Simulation summary

1. 1T-vanadium(IV) sulfide (space group P-3m1): DFT (LDA) mean density of states in a window of roughly ±0.2 eV centred on EF 0.669 states/eV per atom, average vF 3.529 10⁵ m/s
2. niobium(II) oxide (space group P4/nmm): DFT-HSE06 mean density of states in a window of roughly ±0.2 eV centred on EF 0.522 states/eV per atom, average vF 4.898 10⁵ m/s
3. AuNb4 (space group Fmmm): MS2 mean density of states in a window of roughly ±0.2 eV centred on EF 0.889 states/eV per atom
4. Ni2PdWGe2 (space group P4mm): DFT-HSE06 mean density of states in a window of roughly ±0.2 eV centred on EF 0.443 states/eV per atom
5. Ni3Pt2Fe2 (space group Cmmm), +1% uniaxial deformation along [100], cell otherwise fixed: DFT-r2SCAN mean density of states in a window of roughly ±0.2 eV centred on EF 0.727 states/eV per atom, spin polarisation in the vicinity of the Fermi level -61.75 %, max. atomic spin moment ms 2.931 μB
6. Ag4AuEr (space group F-43m): PBEsol+SOC (remark: not the ground state) mean density of states in a window of roughly ±0.2 eV centred on EF 1.597 states/eV per atom, max. atomic spin moment ms 2.300 μB, largest single-atom μ_orb (magnitude) 3.411 μB
7. Ir4CuPd3 (space group Fmm2), on the lattice of Ir4CuNi3: DFT (LDA) mean density of states in a window of roughly ±0.2 eV centred on EF 0.991 states/eV per atom
8. MoPt (space group Pmma), +1.5% biaxial strain in the (001) plane: mBEEF mean density of states in a window of roughly ±0.2 eV centred on EF 0.682 states/eV per atom, average vF 3.833 10⁵ m/s, strain energy per atom 12.54 meV per atom, half-trace of the in-plane stress tensor (compression negative) 8.949 GPa
9. Ni3Ir5 (space group Cmmm): WC mean density of states in a window of roughly ±0.2 eV centred on EF 1.623 states/eV per atom
10. Sn4Ni3 (space group C2/m), +1.5% [001]/[010] shear strain: DFT-r2SCAN mean density of states in a window of roughly ±0.2 eV centred on EF 0.388 states/eV per atom, strain energy per atom 0.755 meV per atom, τ_shear 0.930 GPa
11. Cu3Pd2Co2 (space group Imm2), +2% [100] uniaxial strain: DFT-HSE06 mean density of states in a window of roughly ±0.2 eV centred on EF 0.292 states/eV per atom, spin polarisation in the vicinity of the Fermi level -32.13 %, max. atomic spin moment ms 2.416 μB
12. ZrNb2VSi4 (space group Pmmm), under an applied pressure of 12 GPa: DFT-PBEsol mean density of states in a window of roughly ±0.2 eV centred on EF 0.548 states/eV per atom
13. Cu4BaP2 (space group R-3m): DFT (LDA) mean density of states in a window of roughly ±0.2 eV centred on EF 0.259 states/eV per atom
14. Ni3Co (space group I4/mmm): DFT-PBEsol mean density of states in a window of roughly ±0.2 eV centred on EF 1.281 states/eV per atom, average vF 2.564 10⁵ m/s, spin polarisation in the vicinity of the Fermi level -74.57 %, max. atomic spin moment ms 1.691 μB, magnetocrystalline anisotropy per atom (positive favours an easy axis over an easy plane) 0.034 meV per atom, magneto-crystalline anisotropy energy (MAE) per volume (positive values favour an easy axis) 0.528 MJ/m³ [measured: Ni3Co (Fm-3m): ordered moment = 1.9 μB (for Co, neutron diffraction)]
15. SnGaZr4C2 (space group P-6m2): DFT-PBEsol mean density of states in a window of roughly ±0.2 eV centred on EF 0.301 states/eV per atom
16. Pb2Al3MnY3 (space group P-62m): MS2 mean density of states in a window of roughly ±0.2 eV centred on EF 0.613 states/eV per atom, spin polarisation in the vicinity of the Fermi level -21.91 %, max. atomic spin moment ms 2.952 μB
17. molybdenum monophosphide (space group P63/mmc): TPSS mean density of states in a window of roughly ±0.2 eV centred on EF 0.424 states/eV per atom, average vF 5.916 10⁵ m/s
18. TaSi3C4 (space group Amm2), under an applied pressure of 6 GPa: DFT-HSE06 mean density of states in a window of roughly ±0.2 eV centred on EF 0.182 states/eV per atom
19. PtRu7 (space group Fmm2): WC mean density of states in a window of roughly ±0.2 eV centred on EF 0.863 states/eV per atom
20. cubic lanthanum manganese oxide: DFT-r2SCAN mean density of states in a window of roughly ±0.2 eV centred on EF 0.101 states/eV per atom, spin polarisation in the vicinity of the Fermi level 99.71 %, max. atomic spin moment ms 3.725 μB [measured: LaMnO3 (orthorhombic, Pnma): ordered moment = 3.7 μB (for Mn, 4.2 K)]
21. NbCo2NiSi5 (space group P3m1), on the lattice of HfCo2NiSi5: DFT (LDA) mean density of states in a window of roughly ±0.2 eV centred on EF 0.258 states/eV per atom
22. AlRu4Nb3 (space group R-3m), in the Nb3Ru4In lattice: DFT-HSE06 (remark: doubtful: the average over energy may be far from the value at the Fermi level itself, and can even change the other way) mean density of states in a window of roughly ±0.2 eV centred on EF 0.603 states/eV per atom
23. DyIBr (space group P21/m): rVV10 mean density of states in a window of roughly ±0.2 eV centred on EF 2.295 states/eV per atom, spin polarisation in the vicinity of the Fermi level -83.03 %, max. atomic spin moment ms 4.227 μB
24. Hf2MoMn3 (space group R-3m): optPBE-vdW mean density of states in a window of roughly ±0.2 eV centred on EF 0.852 states/eV per atom, spin polarisation in the vicinity of the Fermi level 26.68 %, max. atomic spin moment ms 1.219 μB